Simulation summary

HSEsol run on ordered In0.5Al0.5P0.25Sb0.75 (0 1 0) surface (Cm, #8), d_slab = 4.4 Å finished: calculated E_gap = 2.06 eV
LDA run on ordered Mg0.5Cd0.5S (0 1 0) surface (Cm, #8), d_slab = 10.2 Å finished: calculated E_gap = 2.19 eV
optB88-vdW run on ordered In0.75Ga0.25P0.5Sb0.5 (Pm, #6) finished: electronic density of states near the Fermi level (within about 0.4 eV) = 0.120 states/eV per atom
r2SCAN+rVV10 run on Ti6Cr2C3N5 (P1) finished: electronic density of states near the Fermi level (within about 0.4 eV) = 0.248 states/eV per atom, spin polarization near the Fermi level = -30.75 %, highest spin moment of any atom = 2.216 μB
LDA run on ordered In0.25Al0.75P0.5Sb0.5 (R3m, #160) finished: calculated minimum direct energy gap = 0.367 eV
optB88-vdW run on ordered Na0.75Li0.25S (C222, #21) finished: E_form = -1.01 eV per atom
r2SCAN+rVV10 run on Ti2RuNi2Al5 (P4/mmm, #123) finished: electronic density of states near the Fermi level (within about 0.2 eV) = 0.547 states/eV per atom
PBEsol run on MgHf2Ni2 (P4/mbm, #127) finished: E_form = -0.38 eV per atom